DFT results

Formula, Symmetry, Case, Method, Remark, Result
orthorhombic CdP2, -, electron transport, HSE06 with spin–orbit coupling, -, maximum PF/τ at 300 K with a Seebeck coefficient of at least 100 μV/K in magnitude 9.6 ×10¹⁰ W/(m K² s)
Ti3O3N2, #63, hole transport, r²SCAN with spin–orbit coupling, -, maximum PF/τ at 600 K with a Seebeck coefficient of at least 100 μV/K in magnitude 11 ×10¹⁰ W/(m K² s)
Ba2SrMoO6, I4/m, holes, r²SCAN with spin–orbit coupling, "The holes are so heavy that they may hop rather than move in bands, which the calculation assumes", (PF/τ)_max (300 K) 21 ×10¹⁰ W/(m K² s); (PF/τ)_max (600 K) 23 ×10¹⁰ W/(m K² s); (PF/τ)_max (900 K) 26 ×10¹⁰ W/(m K² s)
Be2TeS, I-42d, holes, r²SCAN with spin–orbit coupling, -, (PF/τ)_max (300 K) 9.2 ×10¹⁰ W/(m K² s); (PF/τ)_max (600 K) 29 ×10¹⁰ W/(m K² s); (PF/τ)_max (900 K) 50 ×10¹⁰ W/(m K² s)
NaAu(SO4)2, P21/c, electrons, r²SCAN with spin–orbit coupling, "The electrons are so heavy that they may hop rather than move in bands, which the calculation assumes", (PF/τ)_max (300 K) 5.7 ×10¹⁰ W/(m K² s); (PF/τ)_max (600 K) 3.6 ×10¹⁰ W/(m K² s); (PF/τ)_max (900 K) 2.5 ×10¹⁰ W/(m K² s)
Ba3B6O11F2, P21, electrons, r²SCAN with spin–orbit coupling, -, (PF/τ)_max (300 K) 3.2 ×10¹⁰ W/(m K² s); (PF/τ)_max (600 K) 7.5 ×10¹⁰ W/(m K² s); (PF/τ)_max (900 K) 11 ×10¹⁰ W/(m K² s)
HfS3, Cmcm, electrons, r²SCAN with spin–orbit coupling, -, maximum PF/τ at 300 K with a Seebeck coefficient of at least 100 μV/K in magnitude 7.2 ×10¹⁰ W/(m K² s); maximum PF/τ at 600 K with a Seebeck coefficient of at least 100 μV/K in magnitude 29 ×10¹⁰ W/(m K² s)
MgZnTe2, #8, hole transport, r²SCAN with spin–orbit coupling, -, (PF/τ)_max (300 K) 6.0 ×10¹⁰ W/(m K² s); (PF/τ)_max (600 K) 17 ×10¹⁰ W/(m K² s); (PF/τ)_max (900 K) 29 ×10¹⁰ W/(m K² s)
Cu2InBSe4, #82, hole transport, HSE06 with spin–orbit coupling, -, maximum PF/τ at 300 K with a Seebeck coefficient of at least 100 μV/K in magnitude 11 ×10¹⁰ W/(m K² s)
Bi4Se5S, #12, electron transport, r²SCAN with spin–orbit coupling, "The undoped crystal's own electrons and holes change the coefficient by 10 μV/K or more up to 10¹⁹ per cm³ at 300 K, up to 10²⁰ at 600 K and up to 10²⁰ at 900 K, and the second set's often at heavier doping and lower temperature too. Those values hang on the overlap, and on giving electrons and holes the same relaxation time. r2SCAN can close a real gap. HSE06 gives these bands a gap of 0.07 eV", (PF/τ)_max (300 K) 6.7 ×10¹⁰ W/(m K² s); (PF/τ)_max (600 K) 15 ×10¹⁰ W/(m K² s); (PF/τ)_max (900 K) 24 ×10¹⁰ W/(m K² s)
YScW2N6, #15, electron transport, r²SCAN with spin–orbit coupling, -, (PF/τ)_max (300 K) 8.1 ×10¹⁰ W/(m K² s); (PF/τ)_max (600 K) 16 ×10¹⁰ W/(m K² s); (PF/τ)_max (900 K) 21 ×10¹⁰ W/(m K² s)
AgAlGeO4, I-4, electrons, r²SCAN with spin–orbit coupling, -, (PF/τ)_max (300 K) 2.6 ×10¹⁰ W/(m K² s); (PF/τ)_max (600 K) 7.3 ×10¹⁰ W/(m K² s); (PF/τ)_max (900 K) 13 ×10¹⁰ W/(m K² s)